Computed values

compound  space group  method  valence spin splitting [meV]  valence spin splitting coefficient α [eV Å]  conduction spin splitting [meV]  conduction spin splitting coefficient α [eV Å]
Ca11Si4O18S  I4/mmm  r²SCAN + SOC  0.00  0.00  0.00  0.00
C11H6AgNO4  P-1, No. 2  r²SCAN + SOC  0.00  0.00  0.00  0.00